Calculated properties

CdPdSn2O6 (Cmmm, #65) by r2SCAN+rVV10 → shear modulus 65 GPa, Young's modulus 174 GPa
WMo2Se2S16 (P312, #149) by HSE06+D3 → energy of formation -0.35 eV/atom
Fe2Co3NiCuTe(0001) surface (R-3m, #166), slab: large by learned potential, on a structure that it relaxed and DFT didn't → adsorption energy of H by a learned potential, on a structure that it relaxed and DFT didn't 0.65 eV, adsorption energy of CO by a learned potential, on a structure that it relaxed and DFT didn't -0.11 eV, adsorption energy of H less that of CO by a learned potential, on a structure that it relaxed and DFT didn't 0.76 eV
Rb12Sc3In11O26 (R3, #146), neutral V_In center by r2SCAN → change of the net moment by a vacancy 1 μB
BaOs2B2 (I4/mmm) by r2SCAN → net moment 0.00 μB/atom
ZnAl2SnAs4 (I-42m, #121) by HSE06 → energy of formation -0.43 eV/atom
Na2Hf2Ti2O9 (P-3c1) by r2SCAN → volume 12.4 Å³/atom
Tl7Pb15Bi5O(11-20) surface (R3m, #160) by r2SCAN+rVV10 (remark: perhaps lowered by a distortion) → surface energy 0.46 J/m2